The etch step (*O)3SiF + CH2F2(g) → (*O)2SiF2 + *OCH2F (CH2F2 breaking the Si-O back bond) on hydroxylated α-cristobalite SiO<sub>2</sub>(101) surface with a single-silanol density of 4.9 OH/nm² (simulation cell with a 1.63 nm² cross-section parallel to the surface) was studied in ωB97M-V//r²SCAN+rVV10 (remark: r2SCAN+rVV10 missed its lab check on barriers), where its activation energy E<sub>a</sub>, referenced to the adsorbed state equals 2.77 eV, its ΔE<sub>TS</sub> (relative to the separated reactants) equals 2.39 eV and its reverse barrier equals 2.17 eV.
Within HSE06-D3(BJ)//r²SCAN+rVV10, the etch step (*Ge)2SiCl2 → the surface without it + SiCl2(g) (SiCl2 leaving; once the site has reacted with 1 Cl2; Ge in place of three of the site's Si neighbours) on (2×1) Si(100) with Cl on every dimer atom, one each (simulation cell with a 1.18 nm² cross-section parallel to the surface) (remark: r2SCAN+rVV10 missed its lab check on barriers; includes the strain of a crowded layer; the saddle may be that of another motion) is found to have an activation barrier of 1.17 eV, a reverse activation energy from the adsorbed products of 0.00 eV and an overall barrier including desorption (largest rise from any state to a later one) of 1.54 eV.